Computed values

| crystal | case | method | remark | ⁷¹Ga quadrupole coupling C_Q (eQV_zz/h) [MHz] |
|---|---|---|---|---|
| InGaZnO₄ (amorphous) | Ga atom (bonded to 4 O; 2.89 Å from the defect) at an O vacancy (charge 0; the missing O was bonded to 2 Ga and 1 Zn; nearest metals In at 2.1 Å, Zn at 2.1 Å, Ga at 2.2 Å, Ga at 2.9 Å and In at 3.2 Å) | LAK on r2SCAN geometries | such values missed their lab check; a learned potential made the glass | 17.7 |